Q: What does PBEsol give for MgAgAlSe3 (space group Cm)?
A: The calculated direct band gap is 0.801 eV.

Q: What does LDA give for Ni<sub>2</sub>PdCuSn<sub>4</sub> (space group P-3m1)?
A: The calculated bandgap is 0.0 eV.

Task: estimate the AM05 result for AlGa<sub>3</sub>AsSb<sub>3</sub> (space group P3m1) (+2% biaxial strain in the (0001) plane).
Answer: density of states N(E) averaged over approximately E<sub>F</sub> ± 0.2 eV 0.044 states/eV per atom

Q: What does HSE06 give for a 2D sheet of ordered Hf<sub>0.8</sub>Zr<sub>0.2</sub>Se<sub>2</sub>?
A: The CBM depth below vacuum is 4.8 eV.